Computed values

ZrCu<sub>3</sub>Se<sub>3</sub> (R-3)
functional: r2SCAN+rVV10
remark: the magnetic order is undecided
net spin moment: 0.1 μ_B/atom

CoIr4 (R-3m)
functional: r2SCAN
net spin moment: 0.4 μ_B/atom

MgCoNi (Amm2)
functional: r2SCAN
net spin moment: 0.7 μ_B/atom

Cu<sub>4</sub>Y<sub>3</sub>Ge<sub>4</sub> (Immm)
functional: r2SCAN+rVV10
net spin moment: 0.0 μ_B/atom

Ca2La3Ge3 (P63/mcm)
functional: r2SCAN
net spin moment: 0.0 μ_B/atom

Sr<sub>2</sub>Ba<sub>2</sub>As<sub>2</sub>O (I4/mmm)
functional: r2SCAN
net spin moment: 0.0 μ_B/atom

K<sub>3</sub>TeF<sub>7</sub> (Cm)
functional: r2SCAN+rVV10
net spin moment: 0.0 μ_B/atom

V<sub>2</sub>Ba<sub>3</sub>O<sub>7</sub> (I4/mmm)
functional: r2SCAN+rVV10
remark: the magnetic order is undecided
net spin moment: 0.2 μ_B/atom

Zr<sub>2</sub>Y<sub>3</sub>Sb<sub>3</sub> (P6<sub>3</sub>/mcm)
functional: r2SCAN+rVV10
net spin moment: 0.0 μ_B/atom

Al<sub>2</sub>CaSe<sub>4</sub> (Fddd)
functional: HSE06
net spin moment: 0.0 μ_B/atom

double perovskite SnMgLa<sub>2</sub>O<sub>6</sub>
functional: r2SCAN+rVV10
net spin moment: 0.0 μ_B/atom

IrScSr<sub>2</sub>O<sub>6</sub> (C2/m)
functional: r2SCAN
net spin moment: 0.2 μ_B/atom

K8Li31Al8O32 (P1)
functional: r2SCAN
remark: the magnetic order is undecided
net spin moment: 0.0 μ_B/atom

MnSn2O6 (P42/mnm)
functional: r2SCAN
net spin moment: 0.3 μ_B/atom

Ge<sub>2</sub>As<sub>2</sub>Se<sub>5</sub> (P-3m1)
functional: HSE06+D3
net spin moment: 0.0 μ_B/atom

Sn<sub>3</sub>Zn<sub>2</sub>Ca<sub>3</sub> (Cmcm)
functional: r2SCAN
net spin moment: 0.0 μ_B/atom

CoMnB<sub>3</sub> (Cmcm)
functional: r2SCAN
net spin moment: 0.0 μ_B/atom

SrZr4Se8 (R-3m)
functional: r2SCAN+rVV10
net spin moment: 0.0 μ_B/atom

Sn<sub>2</sub>SiO<sub>6</sub> (C2/c)
functional: r2SCAN
net spin moment: 0.0 μ_B/atom

Ta (Pm-3n)
functional: r2SCAN+rVV10
net spin moment: 0.0 μ_B/atom

Pt<sub>4</sub>Ni<sub>5</sub> (I4/mmm)
functional: r2SCAN+rVV10
net spin moment: 0.7 μ_B/atom

Cu2ZnGeTe3S (Cm)
functional: r2SCAN
net spin moment: 0.0 μ_B/atom

Pt<sub>6</sub>NiFe (P4/mmm)
functional: r2SCAN
net spin moment: 0.8 μ_B/atom

HgCu<sub>2</sub>SiTe<sub>2</sub>Se<sub>2</sub> (C2)
functional: HSE06
net spin moment: 0.0 μ_B/atom